{"formula": "SiC", "sg": "#186", "case": "Na interstitial at an a-type TED, 4H, Burgers vector b = 1/3⟨11-20⟩, dislocation line ∥ [0001], (1-100) glide plane, most stable core found, one defect every 10.1 Å along the dislocation", "xc": "r2SCAN", "remark": "this method missed its lab check in Si; the clean core has a lower form, which was corrected for; may not be converged with the cell's size; a better reconstructed core would probably bind less", "defect–dislocation binding energy at midgap E_F, q = -1 at the core and q = +1 in the bulk, positive for attraction [eV]": 6.05, "defect–dislocation binding energy for q = +1, positive for attraction [eV]": 5.35}
{"formula": "Ge", "sg": "#227", "case": "substitutional Te on the Ge site at the 30° Shockley partial dislocation, Burgers vector 1/6⟨112⟩, line along ⟨110⟩, glide plane (111), core structure: glide set, with its core atoms paired along the line, one defect per 16.1 Å of line", "xc": "HSE06 on r²SCAN geometries", "remark": "the same calculation in r2SCAN missed its lab check in Si; an electronic state is unsure", "defect–dislocation binding energy at E_F = E_V + 0.11 eV, positive for attraction [eV]": 0.35, "defect–dislocation binding energy at E_F = E_V + 0.61 eV, positive for attraction [eV]": 1.19}
{"formula": "AlSb", "sg": "#216", "case": "Ga_Al substitutional defect at a 90° Shockley partial with Sb core, Burgers vector 1/6⟨112⟩, line along ⟨110⟩, glide plane (111), core structure: glide set, with the double-period reconstruction, one defect per 17.5 Å of line", "xc": "HSE06 on r²SCAN geometries", "remark": "the same calculation in r2SCAN missed its lab check in Si", "defect–dislocation binding energy at E_F = E_V + 0.31 eV, positive for attraction [eV]": 0.03, "defect–dislocation binding energy at E_F = E_V + 1.01 eV, positive for attraction [eV]": 0.24}
{"formula": "GaP", "sg": "#216", "case": "P-site C impurity at the Lomer edge dislocation with Ga core, Burgers vector 1/2⟨110⟩, line along ⟨110⟩, glide plane (001), core structure: 5/7 ring, one defect per 15.4 Å of line", "xc": "HSE06 on r²SCAN geometries", "remark": "the same calculation in r2SCAN missed its lab check in Si; includes the potential of a charged line, which depends on the cell; the crystal between the cell's cores is strongly sheared", "defect–dislocation binding energy for q = -1, positive for attraction [eV]": 0.21}
{"formula": "Si", "sg": "#227", "case": "Mg_i at the undissociated 60° dislocation core, Burgers vector 1/2⟨110⟩, line along ⟨110⟩, glide plane (111), core structure: glide set, with a 5/7 ring and its core atoms paired along the line, one defect per 15.4 Å of line", "xc": "HSE06 on r²SCAN geometries", "remark": "the same calculation in r2SCAN missed its lab check", "defect–dislocation binding energy at E_F = E_V + 0.23 eV, positive for attraction [eV]": 1.03, "defect–dislocation binding energy at E_F = E_V + 0.73 eV, positive for attraction [eV]": 1.65}
{"formula": "InP", "sg": "F-43m", "case": "interstitial Li at the perfect screw dislocation, Burgers vector 1/2⟨110⟩, line along ⟨110⟩, core structure: glide set, reconstructed with a double period, one defect per 16.7 Å of line", "xc": "r2SCAN", "remark": "this method missed its lab check in Si", "defect–dislocation binding energy for q = +1, positive for attraction [eV]": 0.28}
{"formula": "ZnS", "sg": "F-43m", "case": "S on Zn's site at the Zn core of the 30° Shockley partial, Burgers vector 1/6⟨112⟩, line along ⟨110⟩, glide plane (111), core structure: glide set, unreconstructed, one defect per 15.2 Å of line", "xc": "HSE06 on r²SCAN geometries", "remark": "the same calculation in r2SCAN missed its lab check in Si; includes the potential of a charged line, which depends on the cell", "defect–dislocation binding energy at midgap E_F, q = -2 at the core and q = 0 in the bulk, positive for attraction [eV]": 2.56, "defect–dislocation binding energy for q = -1, positive for attraction [eV]": 2.42, "defect–dislocation binding energy for q = -2, positive for attraction [eV]": 3.41}
{"formula": "C", "sg": "#227", "case": "substitutional S on the C site at the Lomer dislocation core, Burgers vector 1/2⟨110⟩, line along ⟨110⟩, glide plane (001), core structure: 5/7 ring, one defect per 10.1 Å of line", "xc": "HSE06 on r²SCAN geometries", "remark": "the same calculation in r2SCAN missed its lab check in Si; the crystal between the cell's cores is strongly sheared", "defect–dislocation binding energy at E_F = E_V + 0.03 eV, positive for attraction [eV]": 3.25, "defect–dislocation binding energy at E_F = E_V + 4.49 eV, positive for attraction [eV]": 7.50}
{"formula": "GaSb", "sg": "#216", "case": "O_i at the 30° Sb-core Shockley partial, Burgers vector 1/6⟨112⟩, line along ⟨110⟩, glide plane (111), core structure: glide set, with its core atoms paired along the line, one defect per 17.3 Å of line", "xc": "HSE06 on r²SCAN geometries", "remark": "the same calculation in r2SCAN missed its lab check in Si; an electronic state is unsure", "defect–dislocation binding energy for q = 0, positive for attraction [eV]": 0.61}
{"formula": "GaAs", "sg": "#216", "case": "C_Ga at the Ga core of the Lomer edge dislocation, Burgers vector 1/2⟨110⟩, line along ⟨110⟩, glide plane (001), core structure: 5/7 ring, one defect per 16.0 Å of line", "xc": "r2SCAN", "remark": "this method missed its lab check in Si; the clean dislocation would itself be charged; includes the potential of a charged line, which depends on the cell; the crystal between the cell's cores is strongly sheared", "defect–dislocation binding energy for q = +1, positive for attraction [eV]": 2.16}
{"formula": "AlN", "sg": "#186", "case": "Se substituting for N at an a-type threading edge dislocation (TED), Burgers vector 1/3⟨11-20⟩, line along [0001], glide plane (1-100), core structure: 4 ring, one defect per 10.0 Å of line", "xc": "HSE06 on r²SCAN geometries", "remark": "the same calculation in r2SCAN missed its lab check in Si; the clean core has a lower form, which was corrected for; the core shifts or is rebuilt, so it depends on the defects' spacing", "defect–dislocation binding energy for q = +1, positive for attraction [eV]": 3.38, "defect–dislocation binding energy for q = 0, positive for attraction [eV]": 5.31}
{"formula": "Pt", "sg": "#225", "case": "Ag_Pt at the 1/2⟨110⟩ edge dislocation, b = 1/2⟨110⟩, line direction ⟨112⟩, slip plane (111), defect spacing of 9.6 Å along the line", "xc": "RPBE on PBEsol geometries", "remark": "the same calculation in r2SCAN missed its lab check in other metals", "defect–dislocation binding energy, positive for attraction [eV]": 0.29}
{"formula": "Ta", "sg": "#229", "case": "Pd solute substituting for Ta at the screw dislocation with Burgers vector 1/2⟨111⟩, dislocation with b = 1/2⟨111⟩ lying along ⟨111⟩, defect–image distance 8.5 Å along the line", "xc": "PBEsol", "remark": "the same calculation in r2SCAN missed its lab check; only the best place tried, as it's hardly bound or is repelled", "defect–dislocation binding energy, positive for attraction [eV]": -0.07}
{"formula": "Ag", "sg": "#225", "case": "He_i at the pure edge dislocation, b = (1/2)⟨110⟩,, b = 1/2⟨110⟩, line direction ⟨112⟩, slip plane (111), defect spacing of 9.9 Å along the line", "xc": "RPBE on PBEsol geometries", "remark": "the same calculation in r2SCAN missed its lab check", "defect–dislocation binding energy, positive for attraction [eV]": 0.74}
{"formula": "W", "sg": "#229", "case": "Ar_W at the 1/2⟨111⟩ edge dislocation, b = 1/2⟨111⟩, line direction ⟨112⟩, slip plane (110), defect spacing of 7.7 Å along the line", "xc": "r²SCAN on PBEsol geometries", "remark": "this method missed its lab check", "defect–dislocation binding energy, positive for attraction [eV]": 3.30}
{"formula": "Rh", "sg": "Fm-3m", "case": "P on Rh's site at the 1/2⟨110⟩ edge dislocation, Burgers vector 1/2⟨110⟩, line along ⟨112⟩, glide plane (111), one defect per 9.3 Å of line", "xc": "RPBE on PBEsol geometries", "remark": "the same calculation in r2SCAN missed its lab check in other metals", "defect–dislocation binding energy, positive for attraction [eV]": 0.94}
{"formula": "BAs", "sg": "#216", "case": "Ge_B at the B core of the 30° Shockley partial dislocation, Burgers vector 1/6⟨112⟩, line along ⟨110⟩, glide plane (111), core structure: glide set, with its core atoms paired along the line, one defect per 13.5 Å of line", "xc": "r2SCAN", "remark": "this method missed its lab check in Si; the clean dislocation would itself be charged; includes the potential of a charged line, which depends on the cell", "defect–dislocation binding energy for q = +1, positive for attraction [eV]": 0.98}
{"formula": "Au", "sg": "#225", "case": "substitutional Pt (Au site) at the 1/2⟨110⟩ dislocation of 60° character, b = 1/2⟨110⟩, line direction ⟨110⟩, slip plane (111), defect spacing of 8.7 Å along the line", "xc": "r²SCAN on PBEsol geometries", "remark": "this method missed its lab check in other metals", "defect–dislocation binding energy, positive for attraction [eV]": 0.04}
{"formula": "GaN", "sg": "#186", "case": "Be interstitial at the perfect 1/3⟨11-20⟩(0001) screw dislocation, Burgers vector 1/3⟨11-20⟩, line along ⟨11-20⟩, core structure: shuffle set, in the middle of a six-membered ring, one defect per 12.7 Å of line", "xc": "r2SCAN", "remark": "this method missed its lab check in Si; the core shifts or is rebuilt, so it depends on the defects' spacing", "defect–dislocation binding energy at E_F = E_V + 0.16 eV, positive for attraction [eV]": 2.24, "defect–dislocation binding energy at E_F = E_V + 2.15 eV, positive for attraction [eV]": 3.66}
{"formula": "Al", "sg": "#225", "case": "Ir_Al at the 1/2⟨110⟩ edge dislocation, b = 1/2⟨110⟩, line direction ⟨112⟩, slip plane (111), defect spacing of 9.8 Å along the line", "xc": "RPBE on PBEsol geometries", "remark": "the same calculation in r2SCAN missed its lab check", "defect–dislocation binding energy, positive for attraction [eV]": 0.29}
{"formula": "AlAs", "sg": "F-43m", "case": "Cu on Al's site at the As core of the 90° Shockley partial, Burgers vector 1/6⟨112⟩, line along ⟨110⟩, glide plane (111), core structure: glide set, with the double-period reconstruction, one defect per 16.1 Å of line", "xc": "HSE06 on r²SCAN geometries", "remark": "the same calculation in r2SCAN missed its lab check in Si; includes the potential of a charged line, which depends on the cell", "defect–dislocation binding energy at E_F = E_V + 0.77 eV, positive for attraction [eV]": 1.13, "defect–dislocation binding energy at E_F = E_V + 1.45 eV, positive for attraction [eV]": 1.40}
{"formula": "ZnSe", "sg": "F-43m", "case": "Se vacancy at the perfect screw dislocation, Burgers vector 1/2⟨110⟩, line along ⟨110⟩, lowest core structure found, one defect per 16.0 Å of line", "xc": "r2SCAN", "remark": "this method missed its lab check in Si; the core shifts or is rebuilt, so it depends on the defects' spacing", "defect–dislocation binding energy for q = +2, positive for attraction [eV]": 1.30, "defect–dislocation binding energy for q = 0, positive for attraction [eV]": 1.48}
{"formula": "ZnTe", "sg": "#216", "case": "Na_Zn at the Zn core of the 30° Shockley partial dislocation, Burgers vector 1/6⟨112⟩, line along ⟨110⟩, glide plane (111), core structure: glide set, unreconstructed, one defect per 17.3 Å of line", "xc": "r2SCAN", "remark": "this method missed its lab check in Si; includes the potential of a charged line, which depends on the cell", "defect–dislocation binding energy at E_F = E_V + 0.44 eV, positive for attraction [eV]": 0.93, "defect–dislocation binding energy at E_F = E_V + 1.04 eV, positive for attraction [eV]": 0.93}
{"formula": "Nb", "sg": "#229", "case": "W_Nb at the 1/2⟨111⟩ edge dislocation, b = 1/2⟨111⟩, line direction ⟨112⟩, slip plane (110), defect spacing of 8.0 Å along the line", "xc": "RPBE on PBEsol geometries", "remark": "the same calculation in r2SCAN missed its lab check in other metals; only the best place tried, as it's hardly bound or is repelled", "defect–dislocation binding energy, positive for attraction [eV]": -0.06}